First-principles data

With DFT-LDA, we obtain for Mo3Si4 (I4/mmm) a density of states within about 0.4 eV of the Fermi energy of 0.261 states/eV per atom. Calculations on the (11-20) surface plane of trigonal ordered In0.75Al0.25As0.5Sb0.5 (P3m1, trigonal) (slab thickness = 8.8 Å) with DFT (r2SCAN) yield a mean nearest-neighbour distance of 2.624 Å, a film thickness t from the outermost nuclear positions of 7.668 Å and a minimum interatomic distance of 2.401 Å. Calculations on a Ga substitutional on Sn (Ga(Sn)) in hexagonal ScPt2Sn (P63/mmc, hexagonal) (1 of 8 replaced) with optB88-vdW (remark: doubtful: it includes the strain energy of another functional's geometry) yield a substitution energy E_sub of -0.33 eV. With DFT (r2SCAN), we obtain for the (010) surface plane of monoclinic Ba2CaUO6 (P21/c, monoclinic) (slab thickness = 6.1 Å) an E_vac − E_VBM of 4.74 eV.